Simulation summary

bare Mo(110), surface Mo atom (bonded to 10 Mo, and to Cl and Si of the adsorbate; 0.2 Å above the adsorbate-free surface's top heavy atom; one of 2 alike) beside reacted SiCl4 (split into ClSi (on Mo) and 3 × Cl (on Mo)), coverage 0.89 per nm²
functional: RPBE ΔSCF on r2SCAN+rVV10 geometries
remark: its lab check passed, but had no case like this; other products may be lower
Mo 3d5/2 BE (vs. E$_{F}$, one-point calibration to experiment): 227.79 eV
ΔE$_{B}$(Mo 3d5/2) relative to the substrate line: -0.10 eV